Simulation summary

tetragonal ThRu4B4 (I4_1/acd); r2SCAN; Ru quadrupolar coupling constant CQ (absolute value) 56.5 MHz; highest nuclear quadrupole resonance frequency of ruthenium 15.4 MHz; B-site Vzz 0.41 ×10²¹ V/m²; asymmetry parameter of the electric field gradient at B 0.59; B quadrupolar coupling constant CQ (absolute value) 0.403 MHz; highest nuclear quadrupole resonance frequency of boron 0.213 MHz